{"formula": "[Mn(C6H5N3)(H2O)5]²⁺ in aqueous solution", "case": "octahedral, sextet, ligand bound by 1 ring N, protonated at ring N; ligand, in any protonation state: benzotriazole", "xc": "B3LYP-D4/C-PCM with 12 explicit outer waters", "dav(Mn–N_ring) [Å]": 2.258, "average Mn–OH₂ bond length [Å]": 2.237, "count of donated hydrogen bonds to outer-sphere water": 11, "number of hydrogen bonds donated to the solute by outer-shell water molecules": 5}